Calculated properties

hybrid DFT (HSE06) predicts that the C_O defect in α-alumina (total spin moment of 0 μB in the +2 charge state and 1 μB in the +1 charge state) (remark: it has rearranged away from the named sites; a lower electronic state was found; one charge is never the lowest (negative U); the carrier changes its orbital on the way; such barriers missed their lab check, and real ones can be far lower) has a Marcus capture barrier (electron capture at charge +2) of 0.27 eV, a classical capture barrier from the configuration-coordinate curves (hole capture at charge +1) of 0.11 eV and a Marcus capture barrier (hole capture at charge +1) of 0.02 eV.

RPBE//r2SCAN+rVV10 gives the ligand transfer F* + BBr3 → Br* + BFBr2, which hands Br to a top Hf atom (originally bonded to 6 F) on HfF4 in the amorphous phase (A = 1.39 nm² per surface cell) (remark: r2SCAN+rVV10 missed its lab check on barriers; one site of one small amorphous model) an activation barrier (from the start of the path) of 0.05 eV, a transition-state energy (relative to the separated reactants) of 0.63 eV and a reverse barrier (from the adsorbed products) of 0.30 eV.

PBEsol on HSE06 geometries gives the V_N-Ge_Al associate in wurtzite aluminum nitride (P6_3mc) (charge +1, spin 1/2, about Cs symmetry, nucleus: Al with 4 N at 1.88 to 1.90 Å, 6.17 Å from the atom with the most spin, mean of 2 alike) a quadrupole coupling eQVzz/h of ²⁷Al of 1.48 MHz and a net spin on the atom (in its Voronoi cell) of 0.006 electrons.

r2SCAN+rVV10 gives the reaction Si-O + CH3OH → Si-OCH3 + H-O of one molecule with one Si-O bond in methylated silica glass (SiCOH) with equal numbers of methyl groups and Si atoms (simulation cell Si22C22O33H66) (selected typical bond: 1.63 Å, target Si coordination: 3 O and 1 C, leaving O coordination: 2 Si, bond angle at that O: 148°, reported for the reaction's final state) (remark: the glass is a bond-switching model) a distance from the attacked Si to the leaving O of 3.48 Å, a distance from the attacked Si to the molecule's O of 1.65 Å, a distance from the molecule's O to the transferred H of 1.62 Å and a distance from the leaving O to the transferred H of 0.98 Å.

ωB97M-V/SMD//B3LYP-D4 gives the aqueous cleavage of the Al-O bond of Al(OH)2(H2O)-OSi(OH)3 (a cluster model of a silicate of Al) by acetic acid (3 additional explicit waters, etchant concentration 1 mol/L, via initial coordination of the entering group to the metal) (remark: this method missed its lab check; in ωB97M-V/SMD it lies below a neighboring minimum, so is no barrier from that side; includes the metal's uptake of water; the metal may hold too few waters; forms with a further bridge, which can be much lower, were left out) a Gibbs energy of the second transition state relative to the separated reactants (H transfer, 25 °C) of -6.8 kJ/mol.

PBEsol ΔSCF on r2SCAN+rVV10 geometries predicts that an O atom (in Cl3HMoO2; bonded to H, O and Mo; donating an H bond to O) of the adsorbed product of the step O-MoCl4* + H2O2 → O-MoCl3(OOH)* + HCl (earlier: MoCl5 binds at O-H and loses Cl as HCl) on α-cristobalite SiO2(101) with 4.9 single silanols per nm² (coverage 0.61 per nm²) (remark: not checked against measurements; the product may have lower forms; less sure, as electrons probably drifted into a level that the hole pulls down) has a core-level O 1s binding-energy shift (relative to O bonded to H and O in gaseous H2O2) of -0.71 eV.

LAK on r2SCAN geometries gives an O atom (bonded to 4 In; 2.70 Å from the defect) at an O vacancy holding one H (charge +1; as H on metal; the missing O was bonded to 4 In; nearest metals In at 1.9 Å, In at 2.2 Å, In at 2.2 Å, In at 2.7 Å and In at 3.4 Å) in non-crystalline In2O3 (remark: such values missed their lab check; a learned potential made the glass) a quadrupole coupling C_Q of ¹⁷O of 3.77 MHz.

r2SCAN+rVV10 gives polar Pca21 HfO2 containing 6.25 La atoms per 100 cation sites and 1.56 compensating vacancies per 100 O sites (dopants successively filling adjacent cation sheets normal to [001]) (relaxed lattice, Hf30La2O63 simulation cell) a mean Born effective charge of La of 4.26 e, a mean Born effective charge of Hf of 5.19 e and a mean Born effective charge of O of -2.61 e.

r2SCAN+rVV10 gives the reaction Si-H* + Cu(acac)2 → Si-Cu(acac)* + Hacac (ligand exchange on a hydrogen-ended surface) on Si(100)-2×1 with both atoms of every dimer capped by a single H (lateral cell area of 1.18 nm²) (remark: not checked against measurements) an adsorption energy before reaction (negative if bound) of -0.68 eV, a reaction energy (from the separated reactants to the separated products) of 0.45 eV, a reaction energy (from the separated reactants to the separated products, at the best site found) of 0.32 eV, a reaction energy (from the separated reactants to the adsorbed products, before desorption) of -0.30 eV and a desorption energy of the gaseous product of 0.76 eV.

DD-PBE0 on HSE06 geometries gives the Ti_i defect in cubic gallium arsenide (charge +1, spin 3/2, about Td symmetry, nucleus: As with 4 Ga at 2.39 to 2.46 Å, 5.02 Å from the atom with the most spin, mean of 4 alike) (remark: the isotropic part lacks core polarization) an isotropic ⁷⁵As hyperfine coupling a of 10.6 MHz and an axial ⁷⁵As hyperfine coupling b (A∥ = a + 2b) of -0.58 MHz.

binary-encounter-Bethe (BEB) theory on Hartree-Fock orbitals with an ωB97M-V threshold gives gaseous SnMe2I (name: iododimethyltin) (remark: this method missed its lab check) a peak total electron-impact ionization cross section of 15.5 Å².

PBE0-D3(BJ) on r2SCAN+rVV10 geometries gives the reaction Na-O + NH3 → Na-NH2 + H-O of one molecule with one Na-O bond in glassy Na2Si2O5 (at a representative 2.24 Å Na–O bond, with the attacked Na coordinated by 5 O, and the leaving O by 1 Si and 3 Na at 86°, 116° and 120° to that bond) (remark: barely checked against measurements; a learned potential made the glass; other bonds change too; probably about 0.2 eV too low, to judge by coupled cluster on molecules; the search is unsure in glasses with a metal; the attacked bond doesn't fully break; a higher saddle may lie on the way) an activation barrier (from the molecule's lowest state beside the bond) of 1.61 eV.